Simulation summary

crystal & space group & case & lab value & method & remark & result \\
\hline
(010) Hf$_{5}$YN$_{6}$ surface & C2/m & 9.6 Å thick film & - & HSE06 & - & electronic density of states near the Fermi level (within about 0.2 eV) 0.342 states/eV per atom \\
ordered Cd$_{0.6}$Zn$_{0.4}$S$_{0.6}$Te$_{0.4}$ & I-4m2 & - & - & LDA & - & computed E$_{g}$ (direct) 0.377 eV \\
(100) HgS surface & Pmmn & 6.3 Å thick film & bulk HgS (hexagonal, P3121): band gap = 2.0 eV (300 K) & HSE06 & - & computed E$_{g}$ (direct) 1.798 eV \\
Mg3Pt3Al2 & P63/mcm & neutral Al vacancy, 32-atom cell, from the pure elements & - & PET-OMAD-S (machine-learned potential) & - & formation energy E$_{f}$ 2.23 eV \\
Mg$_{3}$Ca$_{4}$ & R-3 & - & - & PBEsol & - & single-crystal elastic constant C33 52.68 GPa; single-crystal elastic constant C44 9.38 GPa; ν$_{H}$ 0.313; polycrystalline P-wave velocity 4.677 km s⁻¹; v$_{t}$ (polycrystal) 2.438 km s⁻¹; elastic Debye temperature θ$_{D}$ 256.7 K \\
CdZnI4 & P-4m2 & Te substituting for I (next to 2 Cd), 1 in 16 & - & LDA & doubtful & total magnetization of the cell 0.302 Bohr magnetons; highest spin moment of any atom 0.193 Bohr magnetons \\
Ga$_{4}$Au$_{3}$ZnMg$_{2}$Sr$_{2}$ & Cm & - & - & MACE-MPA-0 (machine-learned potential) & - & bulk elastic modulus 57 GPa \\
(001) TaHf$_{4}$N$_{4}$ surface & I4/m & 9.1 Å thick film & - & HSE06 & - & computed band-gap energy 0.00 eV \\
W2AgCuAl8 & P312 & Nb substituting for W (next to 9 Al and 3 Cu), 1 in 6 & - & PBEsol & - & electronic density of states near the Fermi level (within about 0.4 eV) 0.519 states/eV per atom \\
Y6CuSe3S2 & C2/m & P substituting for S, 1 in 8 & - & r2SCAN & - & ΔE$_{sub}$ 0.78 eV \\
Al$_{2}$Co$_{2}$Si & P-3m1 & $\mathrm{Pb_{Al}}$, on 1 of 12 sublattice sites & - & SevenNet-l3i5 (machine-learned potential) & - & ΔE$_{sub}$ 2.11 eV \\
AlB2-type CrB$_{2}$ & - & $\mathrm{Re_{Cr}}$, on 1 of 8 sublattice sites & - & v2-sregTM & - & electronic density of states near the Fermi level (within about 0.4 eV) 0.483 states/eV per atom; spin polarization near the Fermi level 33.67 %; total magnetization of the cell 12.69 Bohr magnetons; highest spin moment of any atom 1.918 Bohr magnetons \\